Simulation summary

| Formula | Case | Theory | Remark | Result |
|---|---|---|---|---|
| clean Si(001)-2×1, with its top two layers of Ge | band of the Ge-H stretch of GeH bonded to three Ge (one mode per cell) at the reacting site after the step AsH3(g) → AsH2* + H* (at the two atoms of one dimer (bare Ge and bare Ge)), 2.4 nm² cell | r2SCAN+rVV10 | not checked against measurements; the product may have lower forms | per-cell infrared absorption intensity for light polarized normal to the surface 18 km/mol |
| clean Ru(0001) surface | band of the O-C stretch of CH bonded to two C and O (mixed with the C-C stretch of CH3 bonded to C; rock of CH3 bonded to C; one mode per cell) at the reacting site after the step AlMe2(OiPr) → AlMe(OiPr)* + Me*, 1.0 nm² cell | r2SCAN+rVV10 | not checked against measurements; the product may have lower forms | per-cell infrared absorption intensity for light polarized normal to the surface 19 km/mol |
| β-Si3N4(0001) covered with NH2 (6.0 nm⁻²) and NH (6.0 nm⁻²) | band of the rock of CH3 bonded to Si (the higher in wavenumber of 2 such; 2 modes per cell) at the reacting site after the step N-H* + SiMe3(NMe2) → N-SiMe2(NMe2)* + CH4, 1.5 nm² cell | rev-vdW-DF2 | not checked against measurements; the product may have lower forms | per-cell infrared absorption intensity for light polarized normal to the surface 29 km/mol |
| amorphous SiO2 with 4.1 OH per nm² | band of the bend of CH bonded to two C and Ru (mixed with the C-C stretch of CH bonded to two C and Ru; the 2nd highest in wavenumber of 4 such; 2 modes per cell) at the reacting site before the step O-H* + O-Ru(C5H5)* → (O)2Ru* + CpH (earlier: RuCp2 binds at O-H and loses Cp as CpH), 1.5 nm² cell | PBEsol | not checked against measurements; one small patch, and a learned potential made the glass; rough, from few k-points | IR intensity per cell summed over both in-plane directions 3.9 km/mol |